gallium nitride covered by a-Hf0.6Zr0.4O2
functional: r2SCAN
remark: a learned potential made the glass
insulator mass density ρ: 7.466 g cm⁻³
optical permittivity of the dielectric: 4.256

ML molybdenum ditelluride covered by a-B0.8Hf0.2O1.6
functional: r2SCAN
remark: a learned potential made the glass; this method failed its lab check
insulator mass density ρ: 3.179 g cm⁻³
optical permittivity of the dielectric: 2.366

gallium nitride covered by a-Ga0.8Ho0.2O1.5
functional: r2SCAN
remark: a learned potential made the glass
insulator mass density ρ: 5.713 g cm⁻³
optical permittivity of the dielectric: 3.417

gallium nitride covered by a-Y0.8Si0.2O1.6
functional: r2SCAN
remark: a learned potential made the glass
insulator mass density ρ: 4.620 g cm⁻³
optical permittivity of the dielectric: 3.504

amorphous Y0.7Ta0.3O1.31N0.33 on monolayer MoS2
functional: r2SCAN
remark: a learned potential made the glass; this method failed its lab check
insulator mass density ρ: 6.210 g cm⁻³
optical permittivity of the dielectric: 4.435

gallium nitride covered by a-Sc0.5Y0.5O1.09N0.27
functional: r2SCAN
remark: a learned potential made the glass
insulator mass density ρ: 4.328 g cm⁻³
optical permittivity of the dielectric: 4.485

amorphous AlPO4 on GaN
functional: r2SCAN
remark: a learned potential made the glass
insulator mass density ρ: 2.137 g cm⁻³
optical permittivity of the dielectric: 2.068

amorphous Y0.9Al0.1O1.5 on InGaAs2
functional: r2SCAN
remark: a learned potential made the glass; this method failed its lab check
insulator mass density ρ: 4.790 g cm⁻³
optical permittivity of the dielectric: 3.676

4H-SiC covered by a-Y0.6Si0.4O1.7
functional: r2SCAN
remark: a learned potential made the glass
insulator mass density ρ: 4.061 g cm⁻³
optical permittivity of the dielectric: 3.127

amorphous Y0.8B0.2O1.5 on GaN
functional: r2SCAN
remark: a learned potential made the glass
insulator mass density ρ: 4.644 g cm⁻³
optical permittivity of the dielectric: 3.520

ML molybdenum disulfide covered by a-Ga0.8Nb0.2O1.7
functional: r2SCAN
remark: a learned potential made the glass; this method failed its lab check
insulator mass density ρ: 4.458 g cm⁻³
optical permittivity of the dielectric: 3.368

amorphous B2Si2O7 on monolayer MoTe2
functional: r2SCAN
remark: a learned potential made the glass; this method failed its lab check
insulator mass density ρ: 1.890 g cm⁻³
optical permittivity of the dielectric: 2.024

4H-SiC covered by a-Mg0.6Ga0.4O1.2
functional: r2SCAN
remark: a learned potential made the glass
insulator mass density ρ: 3.887 g cm⁻³
optical permittivity of the dielectric: 3.088

gallium nitride covered by a-Be0.9Hf0.1O1.1
functional: r2SCAN
remark: a learned potential made the glass
insulator mass density ρ: 3.712 g cm⁻³
optical permittivity of the dielectric: 2.912

amorphous Si0.9Mg0.1O1.9 on monolayer WS2
functional: r2SCAN
remark: a learned potential made the glass; this method failed its lab check
insulator mass density ρ: 2.335 g cm⁻³
optical permittivity of the dielectric: 2.215

gallium nitride covered by a-Ga0.8Mg0.2O1.4
functional: r2SCAN
remark: a learned potential made the glass
insulator mass density ρ: 4.730 g cm⁻³
optical permittivity of the dielectric: 3.344

amorphous P0.9La0.1O2.4 on GaN
functional: r2SCAN
remark: a learned potential made the glass
insulator mass density ρ: 2.411 g cm⁻³
optical permittivity of the dielectric: 2.198

SiGe covered by a-Hf0.7Mg0.3O1.24N0.31
functional: r2SCAN
remark: a learned potential made the glass; this method failed its lab check
insulator mass density ρ: 8.046 g cm⁻³
optical permittivity of the dielectric: 4.381

amorphous Si0.9Ti0.1O1.22N0.52 on 4H-SiC
functional: r2SCAN
remark: a learned potential made the glass
insulator mass density ρ: 2.406 g cm⁻³
optical permittivity of the dielectric: 2.715

gallium nitride covered by a-Si0.8Er0.2O1.9
functional: r2SCAN
remark: a learned potential made the glass
insulator mass density ρ: 3.374 g cm⁻³
optical permittivity of the dielectric: 2.374

gallium nitride covered by a-Zr0.9Si0.1O2
functional: r2SCAN
remark: a learned potential made the glass
insulator mass density ρ: 4.915 g cm⁻³
optical permittivity of the dielectric: 4.237

amorphous Si3N4 on monolayer MoS2
functional: r2SCAN
remark: a learned potential made the glass; this method failed its lab check
insulator mass density ρ: 2.773 g cm⁻³
optical permittivity of the dielectric: 3.871

gallium nitride covered by a-Y0.9Ta0.1O1.6
functional: r2SCAN
remark: a learned potential made the glass
insulator mass density ρ: 5.282 g cm⁻³
optical permittivity of the dielectric: 3.793

Si3Ge covered by a-Y0.8Ta0.2O1.7
functional: r2SCAN
remark: a learned potential made the glass; this method failed its lab check
insulator mass density ρ: 5.761 g cm⁻³
optical permittivity of the dielectric: 3.906

InGaSb2 covered by a-La0.6Al0.4O1.5
functional: r2SCAN
remark: a learned potential made the glass; this method failed its lab check
insulator mass density ρ: 5.110 g cm⁻³
optical permittivity of the dielectric: 3.589

SiGe covered by a-La0.6Al0.4O1.5
functional: r2SCAN
remark: a learned potential made the glass; this method failed its lab check
insulator mass density ρ: 5.110 g cm⁻³
optical permittivity of the dielectric: 3.589

silicon covered by a-Lu2O3
functional: r2SCAN
remark: a learned potential made the glass; this method failed its lab check
insulator mass density ρ: 9.266 g cm⁻³
optical permittivity of the dielectric: 3.665

gallium nitride covered by a-Hf0.6Y0.4O1.8
functional: r2SCAN
remark: a learned potential made the glass
insulator mass density ρ: 7.385 g cm⁻³
optical permittivity of the dielectric: 3.933

germanium covered by a-Hf0.9Al0.1O1.95
functional: r2SCAN
remark: a learned potential made the glass; this method failed its lab check
insulator mass density ρ: 8.418 g cm⁻³
optical permittivity of the dielectric: 3.997

ML molybdenum disulfide covered by a-Hf0.9Sc0.1O1.95
functional: r2SCAN
remark: a learned potential made the glass; this method failed its lab check
insulator mass density ρ: 8.464 g cm⁻³
optical permittivity of the dielectric: 4.087

gallium nitride covered by a-Hf0.9Zn0.1O1.63N0.18
functional: r2SCAN
remark: a learned potential made the glass
insulator mass density ρ: 8.818 g cm⁻³
optical permittivity of the dielectric: 4.311

amorphous P0.6Ti0.4O2.3 on 4H-SiC
functional: r2SCAN
remark: a learned potential made the glass
insulator mass density ρ: 2.350 g cm⁻³
optical permittivity of the dielectric: 2.706